DFT results

Crystal  Space group  Case  Method  Magnetic moment [μB/atom]
Mn₂Ga₂Ge  #164  -  MVS  1.0
TiTaMn  #107  (100) slab, 10.6 Å thick film  BEEF-vdW  0.3